{"formula": "Ga2Se2S", "sg": "Cm", "case": "-1.5% biaxial strain in the (100) plane", "xc": "r2SCAN+D3(BJ)", "remark": "without LO-TO splitting", "highest-frequency Γ mode without LO–TO splitting [cm^-1]": 358}
{"formula": "SbNO", "sg": "Cc", "case": "+1% biaxial strain parallel to (001), zero out-of-plane strain", "xc": "DFT-PBEsol", "remark": "without LO-TO splitting", "highest-frequency Γ mode without LO–TO splitting [cm^-1]": 844}
{"formula": "NbGa", "sg": "Cmcm", "xc": "DFT-HSE06", "E_form [eV per atom]": -0.44}
{"formula": "Sr₂AlTaO₆", "sg": "C2/m", "xc": "DFT-PBEsol", "E_form [eV per atom]": -3.20}
{"formula": "V₃InC₂", "sg": "P6₃/mmc", "xc": "DFT-PBEsol", "E_form [eV per atom]": -0.50}
{"formula": "Mg₃AlGaSe₆", "sg": "R3m", "case": "uniaxial ε_[11̄00] = +3%, ε⊥ = 0", "xc": "r2SCAN+D3(BJ)", "E_strain [meV atom⁻¹]": 5.190, "σ (uniaxial, tension positive) [GPa]": 2.244}
{"formula": "Na₃AgBr₃I", "sg": "Pm3̄m", "xc": "DFT-HSE06", "crystal density [g/cm^3]": 4.033, "average distance from each atom to its closest neighbor [angstrom]": 3.035, "lattice parameter along the a axis [angstrom]": 6.071, "average distance from Na to its 6 nearest neighbors [angstrom]": 3.035, "average distance from Ag to its 6 nearest neighbors [angstrom]": 3.035}
{"formula": "BeZnGe₂As₄", "sg": "I4̄", "xc": "DFT-r2SCAN", "atomic volume [Å^3/atom]": 21.1}